Simulation summary

Ge0.0625Si0.9375/Si, pseudomorphic on Si0.90625Ge0.09375(110); HSE06 + spin-orbit coupling; conduction band step from Ge0.0625Si0.9375 to Si: -0.0369 eV; valence band step from Si to Ge0.0625Si0.9375: 0.0394 eV; calculated energy gap of Ge0.0625Si0.9375: 1.10 eV; calculated energy gap of Si: 1.10 eV